First-principles data

Task: estimate the r2SCAN result for a Ga atom (with a share of the trapped electrons; neighbours O at 1.88, 1.89 and 1.93 Å; nearest metal Ga at 2.56 Å; 1.65 Å from the defect) at an O vacancy (charge 0; the missing O was bonded to 2 Ga and 1 Zn; nearest metals Ga at 1.4 Å, Ga at 1.6 Å, Zn at 2.4 Å, Ga at 3.1 Å and Ga at 3.3 Å) in gallium zinc oxide (amorphous, 2 Ga per 1 Zn) (remark: not checked against measurements; a learned potential made the glass; with the core hole its sign may differ).
Answer: initial-state chemical shift of the Ga 1s binding energy from its mean in the defect-free film 0.11 eV and initial-state ΔBE(Ga 1s) vs. the same atom without the defect -0.02 eV

Task: estimate the r2SCAN result for a Ga atom (bonded to 6 O; 3.75 Å from the defect) at an O vacancy holding one H (charge -1; as H on metal; the missing O was bonded to 3 Ga; nearest metals Ga at 1.7 Å, Ga at 1.9 Å, Ga at 2.1 Å, Ga at 3.1 Å and Ga at 3.3 Å) in amorphous Ga2O3 (remark: not checked against measurements; a learned potential made the glass; metals trap two of the electrons; includes a lasting rearrangement of the glass; without the cell's charged background, about 0.2 eV higher per unit of positive charge; with the core hole its sign may differ).
Answer: initial-state chemical shift of the Ga 1s binding energy from its mean in the defect-free film -0.15 eV and initial-state ΔBE(Ga 1s) vs. the same atom without the defect 0.20 eV

Q: What does r2SCAN give for a Ga atom (bonded to 5 O; 2.42 Å from the defect) at interstitial H (charge +1; as a hydroxyl; nearest metals Ga at 2.4 Å, Zn at 2.5 Å, In at 2.6 Å, In at 2.8 Å and Zn at 3.4 Å) in amorphous multicomponent oxide with In, Ga and Zn cations in a mole ratio of 1:4:1 (remark: not checked against measurements; a learned potential made the glass; without the cell's charged background, about 0.2 eV higher per unit of positive charge; with the core hole its sign may differ)?
A: The initial-state chemical shift of the Ga 1s binding energy from its mean in the defect-free film is 0.44 eV and the initial-state ΔBE(Ga 1s) vs. the same atom without the defect is 0.47 eV.

Task: estimate the r2SCAN result for a Ga atom (neighbours O at 1.78, 1.83, 1.87 and 1.91 Å; nearest metal Ga at 3.12 Å; 2.39 Å from the defect) at interstitial H (charge +1; as a hydroxyl; nearest metals Ga at 2.4 Å, Ga at 2.5 Å, Ga at 2.5 Å, Zn at 3.0 Å and Ga at 3.1 Å) in gallium zinc oxide (amorphous, 5 Ga per 1 Zn) (remark: not checked against measurements; a learned potential made the glass; without the cell's charged background, about 0.2 eV higher per unit of positive charge; with the core hole its sign may differ).
Answer: initial-state chemical shift of the Ga 1s binding energy from its mean in the defect-free film 0.26 eV and initial-state ΔBE(Ga 1s) vs. the same atom without the defect 0.54 eV